{"compound": "Cu2Te2Se", "space_group": "C2/m", "method": "DFT (r2SCAN)", "average distance from the Cu site to its 6 nearest neighbors [Å]": 2.655}
{"compound": "monoclinic NiCu2SrF8", "space_group": "P2/m", "method": "DFT (PBEsol)", "remark": "not the ground state", "average distance from the Cu site to its 6 nearest neighbors [Å]": 2.061}